Simulation summary

HISS gives a single F-for-O substitution in an amorphous InGaZnO<sub>4</sub> model obtained by cooling at 270 K ps⁻¹ (site average) (remark: a learned potential made the glass; not checked against measurements; some of its traps are shallow in r2SCAN, and may ionise in a larger cell) a transition level below conduction band (+1/-1) of -0.34 eV.
HSE06 (relaxed in HSE06) gives a-InGaZnO (In:Ga:Zn = 2:1:1) with one O atom replaced by N (on a host O site, original nearest neighbours Ga (1.86 Å), Ga (1.90 Å) and In (2.05 Å)) (remark: a learned potential made the glass; not checked against measurements, and a related check on crystals missed; the RPA puts such levels lower in energy; one site in one model) a transition level below conduction band (+1/-1) of 0.73 eV.
DD-PBE0 predicts that amorphous indium gallium zinc oxide (In:Ga:Zn = 1:1:2 in atomic ratio) with interstitial oxygen (at a site where it rests at charge 0 as a peroxide ion, with O bonded to Ga at 2.14 Å, Zn at 2.16 Å, In at 2.22 Å, and O bonded to Ga at 1.91 Å, Zn at 2.10 Å, Zn at 2.11 Å) (remark: a learned potential made the glass; not checked against measurements, and a related check on crystals missed; a single hole may be bound too weakly; one site in one model) has a transition level below conduction band (0/-1) of 0.88 eV, a transition level below conduction band (-1/-2) of 1.71 eV, a transition level above valence band (0/-1) of 2.50 eV and a transition level above valence band (-1/-2) of 1.68 eV.
DFT-HSE06 gives oxygen vacancy in 1:4:1 amorphous In-Ga-Zn oxide (In:Ga:Zn cation ratio) (S7 (174-atom structural model)) (remark: a learned potential made the glass; not checked against measurements; the RPA puts such levels lower in energy) a transition level below conduction band (+2/0, between each charge's most stable site) of 0.06 eV.
DD-PBE0 gives amorphous indium gallium zinc oxide (In:Ga:Zn = 2:1:2 in atomic ratio) with interstitial oxygen (at a site where it rests at charge 0 as a peroxide ion, with O bonded to Zn at 1.99 Å, Zn at 2.05 Å, and O bonded to Ga at 2.10 Å, In at 2.24 Å, Zn at 2.25 Å) (remark: a learned potential made the glass; not checked against measurements, and a related check on crystals missed; one site in one model) a transition level below conduction band (0/-2) of 1.05 eV and a transition level above valence band (0/-2) of 2.02 eV.
DD-PBE0 predicts that substitutional N at the O site in amorphous In<sub>2</sub>O<sub>3</sub> (on the site of a host O formerly bound to In (2.06 Å), In (2.13 Å), In (2.21 Å) and In (2.44 Å)) (remark: a learned potential made the glass; not checked against measurements, and a related check on crystals missed; a single hole may be bound too weakly; one site in one model) has a transition level below conduction band (+1/0) of 0.31 eV, a transition level below conduction band (0/-1) of 0.93 eV, a transition level above valence band (+1/0) of 2.19 eV and a transition level above valence band (0/-1) of 1.57 eV.
DFT-r2SCAN gives two H trapped at one O vacancy in amorphous In–Ga–O with an In:Ga cation ratio of 1:1 (site average) (remark: a learned potential made the glass; not checked against measurements; the RPA puts such levels lower in energy) a transition level below conduction band (+2/0) of -0.63 eV and a transition level below conduction band (+2/0, after any downhill hop at each charge) of -0.60 eV.
HSE06 (relaxed in HSE06) gives an O vacancy in amorphous Ga-Zn oxide (Ga:Zn = 5:1) (mean over sites) (remark: a learned potential made the glass; not checked against measurements; the RPA puts such levels lower in energy) a transition level below conduction band (+2/0) of 0.53 eV, a transition level below conduction band (+2/0, after any downhill hop at each charge) of 0.45 eV and a transition level below conduction band (+2/0, with both charges kept at one site) of 0.71 eV.